Relaxed structures from a DFT study of these cases:
- an N vacancy with added H near the interface of Al2O3 on GaN(0001)
- an N vacancy near the interface of Al2O3 on GaN(0001)

They can include metastable forms and reference structures, such as a clean host or a free molecule. Learned potentials proposed many of the starting structures, and made any amorphous part.

A periodic cell (Al52Ga75H5N74O79), relaxed in HSE06:
285
Lattice="11.4785 0 0 -0.4415 11.47 0 -0.3313 -0.3754 23.6772" pbc="T T T"
N 7.873 5.491 0.049
N 0.801 10.076 0.049
N 8.753 2.45 0.125
N 2.535 3.995 0.064
N 10.963 4.776 0.13
N 6.551 0.161 0.241
N 0.338 1.678 0.195
N 4.758 6.263 0.171
N 6.97 8.549 0.158
N 3.912 9.352 0.189
N 1.691 7.053 0.258
N 10.053 7.822 0.303
N 9.163 10.884 0.285
Ga 5.169 1.473 0.668
Ga 2.165 2.18 0.684
Ga 7.366 3.731 0.68
Ga 4.326 4.459 0.733
Ga 2.554 10.615 0.746
Ga 10.486 3.005 0.788
Ga 1.237 5.232 0.798
Ga 9.589 5.992 0.818
Ga 6.566 6.743 0.776
Ga 3.485 7.562 0.827
Ga 0.352 8.344 0.849
Ga 5.673 9.818 0.834
Ga 10.974 11.328 0.806
Ga 8.31 0.724 0.861
Ga 8.693 9.078 0.89
N 2.12 2.172 2.648
N 5.197 1.429 2.658
N 10.518 2.973 2.74
N 7.415 3.72 2.678
N 4.337 4.481 2.687
N 1.248 5.243 2.736
N 6.544 6.778 2.737
N 2.549 10.602 2.71
N 10.961 11.361 2.748
N 8.299 0.688 2.789
N 9.633 6 2.773
N 3.439 7.546 2.765
N 0.365 8.309 2.786
N 8.731 9.082 2.813
N 5.652 9.843 2.771
Ga 3.443 0.918 3.33
Ga 5.658 3.202 3.321
Ga 2.579 3.946 3.314
Ga 6.516 0.175 3.37
Ga 0.364 1.688 3.358
Ga 8.744 2.481 3.385
Ga 10.979 4.746 3.424
Ga 7.854 5.489 3.368
Ga 4.772 6.261 3.352
Ga 1.679 7.009 3.42
Ga 10.064 7.793 3.402
Ga 6.964 8.559 3.411
Ga 3.873 9.338 3.381
Ga 0.803 10.097 3.406
Ga 9.186 10.875 3.406
N 2.619 3.905 5.229
N 6.527 0.168 5.32
N 3.441 0.897 5.288
N 0.348 1.685 5.319
N 8.764 2.469 5.347
N 5.679 3.2 5.279
N 7.859 5.509 5.322
N 4.763 6.281 5.307
N 3.865 9.328 5.337
N 11.005 4.757 5.394
N 1.66 6.986 5.377
N 10.059 7.8 5.354
N 6.968 8.581 5.354
N 0.783 10.088 5.351
N 9.184 10.873 5.354
Ga 5.193 1.435 5.938
Ga 2.123 2.166 5.938
Ga 4.351 4.474 5.892
Ga 11.389 -0.09 5.99
Ga 8.293 0.679 5.968
Ga 10.534 2.981 5.996
Ga 7.419 3.73 5.961
Ga 9.628 6.012 5.974
Ga 6.529 6.789 5.95
Ga 3.416 7.537 5.959
Ga 0.348 8.293 5.985
Ga 8.742 9.086 5.984
Ga 5.632 9.859 5.961
Ga 2.545 10.607 5.973
Ga 1.365 5.143 6.105
N 4.351 4.504 7.836
N -0.107 -0.064 7.947
N 8.278 0.683 7.926
N 5.166 1.446 7.886
N 2.09 2.175 7.9
N 7.401 3.741 7.917
N 9.514 6.057 7.925
N 6.487 6.836 7.897
N 3.354 7.556 7.923
N 0.297 8.36 7.942
N 8.734 9.107 7.937
N 5.606 9.885 7.912
N 2.514 10.627 7.924
N 10.523 3.022 7.973
Ga 2.493 4.061 8.286
Ga 5.614 3.223 8.506
Ga 4.723 6.292 8.484
Ga 6.948 8.627 8.527
Ga 3.841 9.369 8.545
Ga 6.491 0.209 8.565
Ga 3.414 0.939 8.566
Ga 0.341 1.7 8.617
Ga 8.72 2.46 8.554
Ga 7.76 5.545 8.566
Ga 10.025 7.808 8.602
Ga 0.758 10.131 8.61
Ga 9.172 10.892 8.589
Ga 10.689 4.795 8.725
H 0.526 5.848 8.708
Ga 1.614 7.199 8.685
N 2.514 4.038 10.348
N 5.579 3.263 10.44
N 4.741 6.342 10.408
N 6.442 0.273 10.52
N 3.363 0.947 10.523
N 8.701 2.464 10.489
N 7.764 5.549 10.533
N 6.952 8.685 10.461
N 3.824 9.396 10.481
N 9.184 10.898 10.539
N 0.299 1.647 10.609
N 1.677 7.076 10.629
N 10.034 7.762 10.557
N 0.767 10.036 10.575
N 10.784 4.739 10.66
Ga 4.3 4.575 11.017
Ga 1.165 5.242 10.99
Ga 2.078 2.266 11.099
Ga 7.346 3.73 11.052
Ga 6.465 6.888 11.083
Ga 3.476 7.617 11.112
Ga 8.736 9.123 11.108
Ga 5.595 9.944 11.081
Ga 8.24 0.682 11.182
Ga 5.086 1.542 11.186
Ga 10.43 2.911 11.189
Ga 2.504 10.633 11.2
Ga 9.471 6.046 11.322
Ga 0.292 8.268 11.29
Ga -0.538 11.284 11.303
H 8.284 0.642 12.722
O 1.099 5.03 12.827
O 6.56 7.412 12.845
O 1.854 2.474 12.947
O 7.29 3.362 12.873
O 4.732 4.791 12.879
O 3.881 7.536 12.902
O 9.051 8.968 12.936
O 5.287 10.029 12.892
O 4.677 1.994 12.983
O 10.398 2.982 13.116
O -0.269 10.696 13.097
O 2.524 10.813 13.08
O 8.996 6.151 13.167
O 0.192 7.843 13.174
Al 5.596 3.342 13.748
Al 8.113 7.688 13.684
Al 0.557 3.561 13.765
Al 5.276 8.42 13.82
Al 8.709 2.915 13.905
Al 4.037 6.084 13.904
Al 0.838 6.374 13.936
Al 4.109 10.927 13.983
Al 10.547 9.194 14.093
Al 1.116 11.088 14.308
Al 2.961 2.356 14.362
O 2.436 6.199 14.743
O 8.671 1.339 14.76
O -0.276 5.255 14.847
Al 9.343 5.76 14.939
O 6.952 8.64 14.865
O 5.567 0.486 15
O 4.149 3.609 14.988
O 4.245 9.446 14.997
O 3.122 0.707 15.149
O 5.072 6.873 15.07
O 9.616 7.65 15.121
O 0.46 0.749 15.2
O 6.671 2.986 15.215
O 8.955 4.052 15.178
O 0.691 9.571 15.232
O 9.444 10.272 15.226
O 1.444 3.089 15.274
Al 10.178 0.527 15.372
Al 7.045 1.182 15.589
O 7.521 5.967 15.694
Al 7.967 9.653 15.94
Al 6.488 7.342 16.136
Al 7.452 4.238 16.29
Al 4.531 0.856 16.493
Al 2.46 6.52 16.48
Al 0.694 2.022 16.604
Al -0.12 5.158 16.646
O 7.261 11.101 16.558
Al 4.326 3.962 16.718
Al 4.085 9.186 16.685
O 10.369 1.552 16.792
O 0.754 6.653 16.824
O 2.633 8.224 16.848
Al 0.95 8.965 16.875
O 9.746 5.846 16.962
Al 9.581 7.625 17.05
O 7.947 8.302 17.097
O 6.172 1.453 17.203
O 3.826 2.363 17.281
O 5.908 4.514 17.369
O 3.203 5.217 17.402
O 5.331 8.069 17.366
O 10.731 8.911 17.447
O 0.149 3.644 17.474
O 4.002 10.779 17.476
O 8.514 3.835 17.765
Al 9.533 2.453 18.012
Al 7.146 0.36 18.073
O 1.531 1.408 18.117
O 1.531 9.818 18.454
O 8.512 1.169 18.736
Al 9.064 5.361 18.704
Al 3.305 2.312 18.97
O 9.677 7.205 19.01
Al 5.071 7.684 19.078
Al 10.291 9.34 19.122
Al 1.551 -0.035 19.177
Al 5.89 4.632 19.197
O 5.922 10.797 19.262
O -0.62 11.05 19.301
Al 0.332 3.487 19.351
O 2.162 3.677 19.378
O 10.72 4.968 19.425
Al 2.927 5.329 19.377
O 4.647 6.011 19.408
O 1.658 6.644 19.443
O 3.744 8.82 19.43
O 8.701 10.131 19.394
Al 4.105 10.655 19.375
O 10.566 2.228 19.457
O 3.394 0.591 19.6
Al 1.936 8.448 19.649
Al 9.877 0.524 19.687
O 4.821 3.261 19.677
O 7.535 5.194 19.709
Al -0.214 6.67 19.826
O 6.497 8.103 19.949
Al 7.127 9.688 19.878
O 0.102 8.5 20.087
O 1.588 -0.301 21.131
O 6.748 2.093 21.349
O 0.538 3.628 21.297
O 3.049 5.146 21.303
O 3.982 10.616 21.328
O 9.338 0.641 21.416
O 3.412 2.275 21.549
O 5.808 4.772 21.537
O 2.038 8.637 21.47
Al 5.25 2.935 21.557
O 8.97 3.855 21.589
O 10.773 6.307 21.559
O 7.251 9.757 21.647
Al 3.164 0.446 21.675
Al 7.606 5.125 21.657
O 8.021 6.916 21.735
O 4.833 7.639 21.743
Al 2.242 3.64 21.844
O 10.036 9.258 21.76
Al 0.483 9.585 21.778
Al 8.354 2.137 21.919
Al 10.615 4.509 21.927
Al 6.636 8.068 21.898
Al 4.483 5.894 21.99
Al 3.663 8.996 22.01
Al 8.776 10.478 22.142
Al 9.629 7.52 22.155
H 6.262 -0.251 22.9
H -0.034 1.283 22.855
H 1.357 6.712 22.918
N 3.101 0.497 23.647
N 5.274 2.853 23.647

A periodic cell (Al52Ga75H5N74O79), relaxed in HSE06:
285
Lattice="11.4785 0 0 -0.4415 11.47 0 -0.3313 -0.3754 23.6772" pbc="T T T"
N 7.868 5.493 0.042
N 0.799 10.082 0.039
N 8.749 2.45 0.113
N 2.535 3.996 0.069
N 10.96 4.78 0.12
N 6.55 0.163 0.239
N 0.337 1.677 0.179
N 4.759 6.265 0.155
N 6.968 8.551 0.155
N 3.914 9.358 0.184
N 1.69 7.059 0.251
N 10.05 7.829 0.291
N 9.161 10.885 0.283
Ga 5.17 1.474 0.667
Ga 2.163 2.174 0.67
Ga 7.367 3.733 0.673
Ga 4.333 4.465 0.72
Ga 2.553 10.616 0.741
Ga 10.484 3.002 0.764
Ga 1.233 5.237 0.785
Ga 9.583 6 0.798
Ga 6.563 6.746 0.77
Ga 3.491 7.567 0.81
Ga 0.346 8.352 0.831
Ga 5.673 9.821 0.832
Ga 10.971 11.331 0.799
Ga 8.309 0.727 0.857
Ga 8.69 9.08 0.885
N 2.121 2.163 2.632
N 5.198 1.432 2.659
N 10.516 2.966 2.716
N 7.418 3.723 2.675
N 4.348 4.485 2.673
N 1.246 5.247 2.733
N 6.54 6.782 2.732
N 3.447 7.551 2.748
N 2.549 10.602 2.707
N 10.961 11.367 2.742
N 8.299 0.69 2.785
N 9.622 6.012 2.751
N 0.359 8.323 2.767
N 8.729 9.087 2.809
N 5.652 9.847 2.77
Ga 3.446 0.916 3.33
Ga 5.663 3.204 3.32
Ga 2.596 3.933 3.26
Ga 6.519 0.176 3.372
Ga 0.364 1.691 3.354
Ga 8.746 2.481 3.381
Ga 10.948 4.743 3.367
Ga 7.85 5.495 3.363
Ga 4.771 6.264 3.352
Ga 1.682 7.04 3.371
Ga 10.063 7.8 3.394
Ga 6.963 8.562 3.41
Ga 3.875 9.339 3.382
Ga 0.801 10.104 3.405
Ga 9.187 10.879 3.404
N 2.63 3.895 5.18
N 6.532 0.168 5.323
N 3.444 0.901 5.291
N 0.358 1.695 5.317
N 8.774 2.476 5.341
N 5.678 3.205 5.282
N 10.972 4.756 5.338
N 7.862 5.517 5.316
N 4.756 6.277 5.309
N 1.658 7.014 5.333
N 10.06 7.809 5.342
N 3.861 9.321 5.337
N 0.784 10.092 5.348
N 6.966 8.58 5.351
N 9.19 10.881 5.35
Ga 1.32 5.173 5.762
Ga 5.199 1.434 5.942
Ga 2.13 2.171 5.939
Ga 4.346 4.474 5.893
Ga -0.083 -0.084 5.998
Ga 8.301 0.687 5.971
Ga 10.54 2.984 6.014
Ga 7.429 3.737 5.955
Ga 9.623 6.03 5.984
Ga 6.529 6.789 5.957
Ga 3.412 7.534 5.985
Ga 0.338 8.307 6.003
Ga 8.741 9.094 5.981
Ga 5.628 9.856 5.967
Ga 2.546 10.605 5.976
H 1.749 4.774 7.313
N 4.352 4.495 7.847
N 8.298 0.711 7.923
N 5.176 1.448 7.89
N 2.11 2.166 7.909
N 7.426 3.754 7.904
N 9.554 6.069 7.925
N 6.495 6.824 7.9
N 3.294 7.497 7.935
N 0.294 8.359 7.947
N 8.726 9.126 7.929
N 5.589 9.872 7.913
N 2.518 10.614 7.924
N -0.089 -0.054 7.953
N 10.584 3.083 7.976
Ga 8.781 2.509 8.547
Ga 5.666 3.221 8.506
Ga 2.668 3.887 8.506
Ga 4.719 6.303 8.495
Ga 6.947 8.625 8.521
Ga 3.808 9.313 8.546
Ga 6.509 0.202 8.553
Ga 3.434 0.9 8.581
Ga 0.341 1.714 8.632
Ga 7.814 5.549 8.568
Ga 10.02 7.83 8.596
Ga 0.767 10.106 8.62
Ga 9.182 10.907 8.584
Ga 10.978 4.967 8.687
Ga 1.453 6.962 8.679
N 5.613 3.268 10.431
N 2.564 4.005 10.445
N 4.752 6.337 10.418
N 6.47 0.262 10.501
N 3.384 0.941 10.534
N 8.726 2.474 10.48
N 7.782 5.555 10.53
N 6.965 8.685 10.452
N 3.832 9.386 10.483
N 9.199 10.906 10.533
N 0.324 1.66 10.628
N 10.041 7.779 10.556
N 0.779 10.044 10.585
N 10.813 4.768 10.662
N 1.673 7.075 10.665
Ga 1.181 5.248 11.008
Ga 7.377 3.738 11.056
Ga 4.358 4.576 11.066
Ga 6.483 6.891 11.075
Ga 3.465 7.607 11.108
Ga 8.747 9.132 11.104
Ga 5.607 9.938 11.063
Ga 8.261 0.694 11.167
Ga 5.132 1.533 11.17
Ga 2.1 2.229 11.187
Ga 10.45 2.948 11.169
Ga 2.519 10.624 11.21
Ga -0.087 -0.178 11.302
Ga 9.492 6.05 11.311
Ga 0.304 8.272 11.295
H 8.293 0.662 12.708
O 6.571 7.414 12.838
O 4.777 1.952 12.944
O 7.305 3.383 12.879
O 4.739 4.782 12.916
O 1.123 5.026 12.851
O 3.887 7.525 12.902
O 9.057 8.982 12.935
O 5.312 10.013 12.88
O 1.843 2.468 13.027
O 10.39 2.991 13.11
O -0.259 10.713 13.099
O 2.543 10.844 13.094
O 8.996 6.158 13.162
O 0.193 7.861 13.198
Al 5.594 3.316 13.748
Al 8.123 7.696 13.675
Al 0.512 3.59 13.789
Al 5.286 8.401 13.812
Al 8.712 2.913 13.899
Al 4.024 6.086 13.921
Al 0.835 6.38 13.941
Al 4.147 10.907 13.95
Al 10.556 9.209 14.086
Al 1.12 11.138 14.31
Al 2.851 2.4 14.508
O 8.649 1.339 14.758
O -0.299 5.249 14.831
O 2.426 6.213 14.767
Al 9.324 5.757 14.929
O 6.958 8.634 14.866
O 5.529 0.48 15.012
O 4.122 3.592 15.005
O 4.244 9.434 14.983
O 5.079 6.87 15.067
O 9.625 7.643 15.123
O 3.049 0.749 15.214
O 0.419 0.789 15.179
O 6.652 2.984 15.226
O 8.96 4.038 15.187
O 0.703 9.635 15.246
O 9.441 10.261 15.228
O 1.363 3.142 15.347
Al 10.145 0.516 15.368
Al 7.019 1.178 15.591
O 7.517 5.954 15.687
Al 7.963 9.647 15.948
Al 6.493 7.334 16.133
Al 7.455 4.229 16.297
Al 4.499 0.846 16.501
Al 2.419 6.497 16.514
Al 0.631 1.984 16.633
Al -0.164 5.079 16.631
O 7.251 11.1 16.555
Al 4.34 3.96 16.733
Al 4.064 9.164 16.669
O 10.331 1.463 16.835
O 0.745 6.507 16.905
O 2.583 8.221 16.852
Al 0.968 9.093 16.894
O 9.727 5.834 16.968
Al 9.605 7.618 17.035
O 7.961 8.291 17.097
O 6.147 1.441 17.206
O 3.813 2.367 17.293
O 5.916 4.514 17.38
O 3.229 5.218 17.42
O 5.32 8.06 17.359
O 10.762 8.902 17.448
O 0.008 3.57 17.506
O 3.975 10.759 17.465
O 8.506 3.824 17.777
Al 9.555 2.459 18.027
Al 7.144 0.366 18.074
O 1.501 1.401 18.127
O 1.548 9.855 18.478
Al 9.062 5.359 18.702
O 8.496 1.181 18.752
Al 3.303 2.323 18.982
O 9.694 7.218 19.011
Al 5.069 7.684 19.073
Al 10.274 9.312 19.127
Al 1.53 -0.019 19.207
Al 5.892 4.638 19.205
O 5.907 10.796 19.25
O -0.632 11.027 19.318
Al 0.311 3.469 19.378
O 2.138 3.679 19.362
Al 2.927 5.324 19.375
O 4.649 6.015 19.429
O 3.741 8.816 19.428
O 8.685 10.125 19.376
Al 4.09 10.654 19.358
O 10.557 2.204 19.499
O 10.707 4.96 19.454
O 1.672 6.646 19.464
O 3.39 0.603 19.602
Al 9.859 0.506 19.682
O 4.81 3.273 19.679
O 7.536 5.204 19.71
Al 1.938 8.45 19.653
Al -0.199 6.667 19.816
O 6.495 8.102 19.945
Al 7.112 9.692 19.872
O 0.112 8.502 20.087
O 1.582 -0.284 21.139
O 6.741 2.093 21.341
O 0.537 3.623 21.308
O 3.048 5.137 21.302
O 3.98 10.62 21.319
O 9.322 0.631 21.415
O 3.408 2.28 21.548
O 5.81 4.771 21.532
O 2.039 8.652 21.472
Al 5.247 2.938 21.556
O 8.964 3.856 21.588
O 10.781 6.316 21.558
O 7.242 9.758 21.642
Al 3.168 0.451 21.67
Al 7.605 5.128 21.652
O 8.02 6.919 21.731
O 4.832 7.645 21.742
O 10.03 9.261 21.747
Al 0.479 9.591 21.768
Al 8.349 2.133 21.904
Al 2.239 3.641 21.852
Al 10.61 4.518 21.911
Al 6.634 8.069 21.893
Al 4.484 5.898 21.971
Al 3.666 9.004 22.005
Al 9.629 7.524 22.142
Al 8.767 10.476 22.14
H -0.032 1.276 22.838
H 6.26 -0.248 22.898
H 1.354 6.715 22.91
N 3.105 0.497 23.642
N 5.275 2.853 23.642

A periodic cell (Al52Ga75H5N74O79, charge +4), relaxed in HSE06:
285
Lattice="11.4785 0 0 -0.4415 11.47 0 -0.3313 -0.3754 23.6772" pbc="T T T"
N 7.843 5.496 0.043
N 0.788 10.086 0.038
N 8.726 2.454 0.112
N 2.518 4.004 0.082
N 10.944 4.786 0.138
N 6.53 0.168 0.229
N 0.328 1.682 0.18
N 4.742 6.264 0.161
N 6.953 8.553 0.154
N 3.897 9.363 0.175
N 1.672 7.058 0.276
N 10.03 7.835 0.29
N 9.147 10.889 0.279
Ga 5.153 1.478 0.644
Ga 7.343 3.736 0.643
Ga 2.154 2.181 0.651
Ga 10.463 2.996 0.727
Ga 4.314 4.468 0.71
Ga 6.544 6.752 0.748
Ga 2.539 10.62 0.715
Ga 8.289 0.724 0.825
Ga 1.218 5.237 0.778
Ga 9.552 6.013 0.762
Ga 3.484 7.577 0.78
Ga 0.322 8.364 0.802
Ga 5.659 9.826 0.801
Ga 10.957 11.331 0.771
Ga 8.671 9.088 0.863
N 2.108 2.178 2.65
N 5.18 1.438 2.66
N 10.49 2.953 2.709
N 7.391 3.73 2.675
N 4.317 4.49 2.699
N 9.585 6.029 2.735
N 6.518 6.789 2.729
N 3.446 7.568 2.737
N 2.534 10.613 2.703
N 10.945 11.371 2.731
N 8.279 0.682 2.77
N 1.224 5.261 2.805
N 0.333 8.344 2.756
N 8.715 9.091 2.802
N 5.643 9.853 2.755
Ga 6.5 0.178 3.333
Ga 3.435 0.918 3.306
Ga 0.353 1.682 3.308
Ga 8.703 2.471 3.314
Ga 5.64 3.205 3.296
Ga 2.586 3.927 3.255
Ga 10.875 4.742 3.266
Ga 7.819 5.502 3.326
Ga 4.759 6.273 3.322
Ga 1.682 7.107 3.295
Ga 3.872 9.362 3.339
Ga 10.042 7.81 3.358
Ga 6.95 8.569 3.375
Ga 0.788 10.12 3.375
Ga 9.173 10.879 3.366
N 6.512 0.174 5.304
N 3.423 0.922 5.295
N 0.348 1.687 5.303
N 8.719 2.458 5.316
N 5.636 3.218 5.29
N 2.555 3.948 5.294
N 10.907 4.744 5.301
N 7.841 5.517 5.307
N 4.747 6.282 5.304
N 1.664 7.067 5.314
N 10.058 7.799 5.337
N 6.965 8.582 5.337
N 3.863 9.346 5.314
N 0.776 10.101 5.344
N 9.185 10.874 5.338
Ga 1.226 5.258 5.383
Ga 10.479 2.941 5.815
Ga 8.28 0.657 5.91
Ga 5.187 1.435 5.915
Ga 2.109 2.168 5.928
Ga 7.397 3.741 5.896
Ga 4.322 4.498 5.882
Ga 9.591 6.032 5.929
Ga 6.519 6.8 5.917
Ga 3.439 7.565 5.912
Ga 5.634 9.861 5.919
Ga 2.542 10.613 5.942
Ga 11.382 -0.092 5.966
Ga 0.326 8.324 5.951
Ga 8.737 9.088 5.952
H 0.264 3.427 7.543
N -0.084 -0.085 7.946
N 8.305 0.646 7.886
N 5.186 1.446 7.883
N 2.102 2.176 7.93
N 10.83 3.09 7.876
N 7.444 3.756 7.877
N 4.321 4.515 7.853
N 9.574 6.043 7.911
N 6.506 6.827 7.879
N 3.423 7.563 7.886
N 0.327 8.303 7.93
N 8.767 9.085 7.918
N 5.642 9.875 7.88
N 2.527 10.601 7.91
Ga 6.501 0.169 8.545
Ga 5.673 3.218 8.489
Ga 4.762 6.306 8.514
Ga 6.98 8.622 8.518
Ga 3.906 9.389 8.536
Ga 3.463 0.86 8.585
Ga 8.512 2.357 8.59
Ga 7.76 5.573 8.57
Ga 10.045 7.809 8.623
Ga 0.774 10.12 8.623
Ga 9.197 10.855 8.591
Ga 0.405 1.582 8.735
Ga 2.885 3.683 8.699
Ga 1.767 7.443 8.733
Ga 10.426 4.698 8.833
N 8.78 2.481 10.441
N 5.646 3.262 10.403
N 4.789 6.317 10.423
N 6.988 8.675 10.444
N 6.509 0.251 10.484
N 3.409 0.92 10.527
N 2.613 3.967 10.527
N 7.824 5.546 10.521
N 3.857 9.37 10.466
N 9.226 10.881 10.529
N 10.854 4.739 10.631
N 1.703 7.031 10.57
N 10.071 7.749 10.558
N 0.806 10.002 10.575
N 0.361 1.617 10.674
Ga 1.231 5.216 11.034
Ga 7.399 3.74 11.075
Ga 4.429 4.568 11.13
Ga 6.518 6.894 11.106
Ga 3.535 7.598 11.135
Ga 8.76 9.111 11.131
Ga 5.637 9.928 11.092
Ga 8.293 0.656 11.183
Ga 5.173 1.515 11.165
Ga 10.491 2.882 11.246
Ga 2.545 10.6 11.232
Ga 2.147 2.169 11.291
Ga 0.312 8.25 11.33
Ga 9.504 6.07 11.381
Ga -0.513 11.233 11.352
H 8.362 0.699 12.713
O 1.09 5.046 12.835
O 6.6 7.422 12.847
O 4.799 1.953 12.897
O 7.324 3.352 12.854
O 4.801 4.784 12.939
O 3.902 7.519 12.905
O 9.087 8.953 12.934
O 5.307 10.025 12.882
O 1.842 2.483 13.071
O 10.384 3.008 13.113
O -0.241 10.685 13.112
O 2.541 10.825 13.082
O 9.018 6.135 13.174
O 0.235 7.827 13.173
Al 8.145 7.69 13.729
Al 5.6 3.279 13.776
Al 0.496 3.622 13.851
Al 4.07 6.085 13.942
Al 5.311 8.425 13.853
Al 8.68 2.908 13.952
Al 0.862 6.379 13.994
Al 4.132 10.931 13.98
Al 10.563 9.195 14.142
Al 1.131 11.108 14.356
Al 2.827 2.382 14.578
O 8.666 1.31 14.745
O -0.264 5.207 14.836
O 2.47 6.172 14.752
O 6.972 8.65 14.871
O 5.545 0.511 15.003
O 4.144 3.551 15.001
Al 9.346 5.75 14.977
O 4.261 9.453 14.992
O 5.106 6.894 15.07
O 9.638 7.641 15.11
O 3.076 0.697 15.181
O 0.439 0.765 15.22
O 6.716 2.977 15.195
O 8.982 4.039 15.206
O 0.69 9.575 15.236
O 9.442 10.262 15.236
Al 10.16 0.516 15.403
O 1.367 3.132 15.375
Al 7.045 1.162 15.607
O 7.536 5.967 15.675
Al 7.967 9.66 15.972
Al 6.512 7.345 16.162
Al 7.458 4.24 16.306
Al 4.529 0.847 16.517
Al 2.465 6.514 16.499
O 7.256 11.111 16.575
Al 0.626 2.008 16.679
Al 4.329 3.951 16.74
Al -0.117 5.123 16.658
Al 4.087 9.183 16.688
O 10.326 1.526 16.83
O 0.752 6.624 16.761
O 2.627 8.224 16.843
Al 0.96 8.993 16.891
O 9.757 5.838 16.953
Al 9.597 7.615 17.074
O 7.957 8.286 17.097
O 6.161 1.464 17.203
O 3.794 2.352 17.269
O 5.908 4.517 17.357
O 3.2 5.202 17.408
O 5.332 8.068 17.369
O 10.74 8.907 17.448
O 0.076 3.624 17.527
O 3.994 10.774 17.479
O 8.502 3.847 17.78
Al 9.518 2.467 18.049
Al 7.131 0.38 18.097
O 1.519 1.416 18.149
O 1.531 9.826 18.461
Al 9.053 5.362 18.722
O 8.488 1.188 18.768
Al 3.257 2.308 18.959
O 9.674 7.192 19.003
Al 5.061 7.685 19.082
Al 10.286 9.355 19.12
Al 1.54 -0.036 19.199
Al 5.872 4.636 19.192
O 5.908 10.801 19.266
O -0.629 11.056 19.301
Al 0.305 3.482 19.397
O 2.132 3.679 19.398
Al 2.91 5.326 19.383
O 4.63 6.014 19.417
O 1.638 6.644 19.42
O 3.735 8.82 19.444
O 8.69 10.134 19.392
Al 4.096 10.657 19.38
O 10.548 2.221 19.493
O 10.69 4.961 19.484
O 3.384 0.596 19.61
Al 1.927 8.446 19.649
Al 9.861 0.522 19.694
O 4.787 3.27 19.656
O 7.513 5.2 19.71
Al -0.221 6.674 19.837
O 6.491 8.103 19.948
Al 7.114 9.693 19.876
O 0.089 8.507 20.087
O 1.576 -0.297 21.135
O 6.718 2.092 21.348
O 0.519 3.619 21.329
O 3.021 5.158 21.309
O 3.974 10.624 21.332
O 9.321 0.643 21.424
Al 5.222 2.938 21.521
O 5.786 4.764 21.532
O 2.022 8.631 21.472
O 3.4 2.285 21.564
O 8.947 3.861 21.599
Al 7.582 5.127 21.632
O 10.775 6.327 21.578
O 7.235 9.757 21.648
Al 3.157 0.453 21.656
O 8.007 6.913 21.735
O 4.824 7.64 21.747
Al 2.227 3.646 21.835
O 10.024 9.267 21.76
Al 0.468 9.585 21.756
Al 8.331 2.136 21.891
Al 10.592 4.525 21.902
Al 6.623 8.069 21.879
Al 4.47 5.898 21.965
Al 3.652 8.999 21.984
Al 9.61 7.534 22.134
Al 8.759 10.48 22.128
H -0.032 1.281 22.838
H 6.234 -0.241 22.886
H 1.331 6.697 22.933
N 3.087 0.504 23.647
N 5.254 2.858 23.657
